{"formula": "cubic Mn₂FeAl", "sg": "F-43m", "xc": "PBEsol", "remark": "doubtful", "DOS within ~0.2 eV of E_F [states/eV per atom]": 1.169, "mean magnitude of the group velocity on the Fermi surface [10⁵ m/s]": 1.130, "electron spin polarization in an energy window around E_F [%]": 91.33, "modulus of rigidity (Hill average) [GPa]": 81.20, "Young's modulus E in the Hill approximation [GPa]": 211.0, "c11 [GPa]": 234.2}
{"formula": "tetragonal MgWRh₂", "sg": "P4/mmm", "xc": "PET-OMAD-S (machine-learned potential)", "formation energy from the elements [eV/atom]": -0.3}
{"formula": "trigonal Zn₂STe", "sg": "P3m1", "case": "-1.2% equibiaxial strain in (11-20)", "xc": "r2SCAN", "strain energy per atom [meV per atom]": 2.427, "average in-plane stress (tensile positive) [GPa]": -1.357}
{"formula": "tetragonal MgPt₂Cd", "sg": "I4/mmm", "xc": "r2SCAN", "ρ [g/cm3]": 13.41, "mean nearest-neighbour distance [Å]": 2.804, "unit-cell parameter a [Å]": 4.173, "lattice parameter c [Å]": 7.492, "average Cd-site bond length (12 nearest neighbors) [Å]": 2.853}
{"formula": "tetragonal BaTiNiAs₂", "sg": "I-4m2", "xc": "PET-OMat-S (machine-learned potential)", "mean atomic volume [Å^3/atom]": 22}
{"formula": "cubic AgIn₂", "sg": "Fm-3m", "case": "at the lattice parameters of CuIn₂", "xc": "HSE12s", "DOS within ~0.2 eV of E_F [states/eV per atom]": 0.272, "mean magnitude of the group velocity on the Fermi surface [10⁵ m/s]": 15.34}
{"formula": "orthorhombic SrSn₄Se₃S₂", "sg": "Immm", "xc": "PBEsol", "highest phonon frequency at q = 0 for the cell used in the calculation [cm⁻¹]": 223.4}
{"formula": "LiCuS", "sg": "F-43m", "xc": "PBEsol", "harmonic mean of the directional hole effective masses [m_e]": 0.440, "modulus of rigidity (Hill average) [GPa]": 45.23, "Young's modulus E in the Hill approximation [GPa]": 113.6, "c11 [GPa]": 127.1, "c12 [GPa]": 52.62}
{"formula": "monoclinic Ba₂CaO₃", "sg": "C2/c", "xc": "DD-RSH-CAM", "calculated minimum direct band gap [eV]": 5.865}
{"formula": "tetragonal Pd₅Au", "sg": "P4/mmm", "xc": "PBEsol", "remark": "without LO-TO splitting", "top zone-centre optical mode [cm⁻¹]": 222}
{"formula": "trigonal SrMgCu₂Ge₂", "sg": "P-3m1", "xc": "SCAN", "mean atomic volume [Å^3/atom]": 19}
{"formula": "LiInS2", "sg": "R-3m", "xc": "r2SCAN", "electron band mass [m_e]": 0.48}
{"formula": "monoclinic Li₃PSe₃S", "sg": "Cm", "xc": "HSE06", "formation energy from the elements [eV/atom]": -0.9}
{"formula": "rhombohedral BeCd₃ZnTe₅", "sg": "R3m", "xc": "HSE06", "calculated minimum direct band gap [eV]": 1.778}
{"formula": "monoclinic Cu₂Ge₄Sb₅As", "sg": "Cm", "xc": "PET-OMat-S (machine-learned potential)", "B_0 [GPa]": 48}
{"formula": "orthorhombic Fr₂Rb₆TeSe₃", "sg": "Fmm2", "xc": "PBEsol", "mean electronic dielectric constant ε_∞": 3.623, "n_avg (long-wavelength limit, mean over directions)": 1.903}
{"formula": "Ba2ZnWO6", "sg": "Fm-3m", "xc": "LDA (VWN)", "calculated minimum direct band gap [eV]": 3.164}
{"formula": "SnSi8C", "sg": "R3m", "xc": "PBEsol", "DOS within ~0.2 eV of E_F [states/eV per atom]": 0.114}
{"formula": "rhombohedral PbRhF₆", "sg": "R-3", "xc": "PBEsol", "B_0 [GPa]": 13}
{"formula": "rhombohedral InGa₃AsBi₃", "sg": "R3m", "case": "at the lattice parameters of InGa₃AsSb₃", "xc": "LDA", "calculated band gap E_g [eV]": 0.0}
{"formula": "tetragonal Ti₂TaIn", "sg": "P4/mmm", "xc": "HSE06", "DOS within ~0.2 eV of E_F [states/eV per atom]": 0.601, "mean magnitude of the group velocity on the Fermi surface [10⁵ m/s]": 4.538}
{"formula": "monoclinic InAlGa₂O₆", "sg": "Cm", "xc": "HSE06", "ρ [g/cm3]": 5.669, "mean nearest-neighbour distance [Å]": 1.876, "unit-cell parameter a [Å]": 12.43, "unit-cell edge length b [Å]": 3.091, "lattice parameter c [Å]": 5.913, "conventional unit cell angle β [deg]": 103.3}
{"formula": "rhombohedral MgBiO₃", "sg": "R-3", "xc": "HSE06", "remark": "without LO-TO splitting", "top zone-centre optical mode [cm⁻¹]": 624}
{"formula": "Cu2CaGeSe4", "sg": "I-42m", "xc": "HSE06", "calculated minimum direct band gap [eV]": 1.861}